Task: estimate the HSE06 hybrid DFT result for an O atom (bonded to 1 Al at 1.88 Å and 2 Ge at 1.91 to 1.92 Å; 4.2 Å from the defect's centre; 0.6 Å into the amorphous Al2O3 from the interface) at a Ge dangling bond (backed by three Ge) with N in place of the Ge (charge -1; spin moment 1 μB; 1.2 Å into the Ge from the interface) in a stack of Al2O3 on Ge(001) (remark: one small model of the interface).
Answer: intrinsic-atomic-orbital (IAO) charge of O (ground state) -0.77 e

Task: estimate the HSE06 hybrid DFT result for an O atom (bonded to 1 Si at 1.69 Å, 1 Ga at 1.87 Å and 1 In at 2.33 Å; 3.0 Å from the defect's centre; 0.1 Å into the amorphous InGaZnO4 from the interface) at an O vacancy with added S (charge 0; 1.5 Å into the amorphous InGaZnO4 from the interface) in a stack of a-SiO2/a-InGaZnO4 stack (remark: one small model of the interface).
Answer: intrinsic-atomic-orbital (IAO) charge of O (ground state) -0.87 e

Q: What does HSE06 hybrid DFT give for an O atom (bonded to 1 Ga at 1.87 Å and 2 In at 2.07 to 2.22 Å; 3.4 Å from the defect's centre; 3.1 Å into the amorphous In3GaZn2O8 from the interface) at an O vacancy with added 2 H (charge +2; 1.3 Å into the amorphous In3GaZn2O8 from the interface) in a stack of a-HfO2/a-In3GaZn2O8 stack (remark: one small model of the interface)?
A: The intrinsic-atomic-orbital (IAO) charge of O (ground state) is -0.82 e.

Q: What does HSE06 on HSE06+D3(BJ) geometries give for an O atom (bonded to 1 H at 0.97 Å and 2 Hf at 2.10 to 2.17 Å; bonded to the added H; 1.1 Å into the amorphous HfO2 from the interface) at Cl on S's site with added H (charge +1; spin moment 1 μB; 0.6 Å into the monolayer MoS2 from the interface) in a stack of monolayer MoS2 capped with amorphous HfO2 (remark: one small model of the interface)?
A: The intrinsic-atomic-orbital (IAO) charge of O (ground state) is -0.76 e.

Task: estimate the HSE06 on HSE06+D3(BJ) geometries result for an O atom (bonded to 1 H at 0.97 Å and 2 Hf at 2.11 to 2.16 Å; bonded to the added H; 0.8 Å into the amorphous HfO2 from the interface) at a Se vacancy with added 2 H (charge +2; 1.3 Å into the monolayer WSe2 from the interface) in a stack of monolayer WSe2 capped with amorphous HfO2 (remark: one small model of the interface).
Answer: intrinsic-atomic-orbital (IAO) charge of O (ground state) -0.78 e

Q: What does HSE06 hybrid DFT give for an O atom (bonded to 1 H at 0.97 Å, 1 Zn at 2.04 Å and 2 In at 2.12 to 2.32 Å; bonded to the added H; 5.4 Å into the amorphous InGaZnO4 from the interface) at interstitial H (charge +1; 5.8 Å into the amorphous InGaZnO4 from the interface) in a stack of amorphous HfO2 on amorphous InGaZnO4 (remark: one small model of the interface)?
A: The intrinsic-atomic-orbital (IAO) charge of O (ground state) is -0.85 e.

Task: estimate the HSE06 hybrid DFT result for an O atom (bonded to 2 Si at 1.62 to 1.65 Å with an angle of 109°; 5.3 Å from the defect's centre; 2.0 Å into the amorphous SiO2 from the interface) at an O vacancy (charge 0; 6.2 Å into the amorphous SiO2 from the interface) in a stack of monoclinic HfO2(001) film on an amorphous SiO2 substrate (remark: one small model of the interface).
Answer: intrinsic-atomic-orbital (IAO) charge of O (ground state) -0.91 e